When Ti2CSb2 (space group R-3m) is calculated with r2SCAN+rVV10, the highest plasma frequency of any direction is 5.84 eV and the mean plasma frequency within the layers is 5.84 eV.

When Lu6MoSb2 (space group P-62m) is calculated with r2SCAN+rVV10, the highest plasma frequency of any direction is 1.23 eV and the ratio of the middle to the lowest plasma frequency is 1.5.

When Pt3Ba2KSb3 (space group P63/mcm, No. 193) is calculated with r2SCAN+rVV10, the highest plasma frequency of any direction is 4.09 eV and the difference between the highest and the lowest plasma frequency is 3.07 eV.

We ran r2SCAN+rVV10 on GaPtSr2Ge2 (space group Fmmm, No. 69) and found that its highest plasma frequency of any direction is 4.20 eV and its difference between the highest and the lowest plasma frequency is 1.79 eV.

When AlReB (space group Cmcm, No. 63) is calculated with r2SCAN+rVV10, the highest plasma frequency of any direction is 5.78 eV and the difference between the highest and the lowest plasma frequency is 3.05 eV.

When MoTiBC (space group Cmcm, No. 63) is calculated with r2SCAN+rVV10, the highest plasma frequency of any direction is 4.84 eV and the difference between the highest and the lowest plasma frequency is 0.80 eV.

We ran r2SCAN+rVV10 on TaS2 (space group C2/m, No. 12) and found that its highest plasma frequency of any direction is 3.22 eV and its difference between the highest and the lowest plasma frequency is 2.38 eV.

We ran r2SCAN+rVV10 on Ni4SrKAs4 (space group Cmmm, No. 65) and found that its highest plasma frequency of any direction is 4.77 eV and its difference between the highest and the lowest plasma frequency is 2.43 eV.

We ran r2SCAN+rVV10 on Ca3Ge3H2 (space group Cmcm, No. 63) and found that its highest plasma frequency of any direction is 4.06 eV and its difference between the highest and the lowest plasma frequency is 3.06 eV.

When Pt2PdIr2Li5 (space group Amm2, No. 38) is calculated with r2SCAN+rVV10, the highest plasma frequency of any direction is 6.70 eV and the difference between the highest and the lowest plasma frequency is 5.73 eV.

We ran r2SCAN+rVV10 on Nb4C2PBr2 (space group R3m, No. 160) and found that its highest plasma frequency of any direction is 4.58 eV and its difference between the highest and the lowest plasma frequency is 3.64 eV.

When PtIrLi2 (space group P-6m2, No. 187) is calculated with r2SCAN+rVV10, the highest plasma frequency of any direction is 8.45 eV and the difference between the highest and the lowest plasma frequency is 7.43 eV.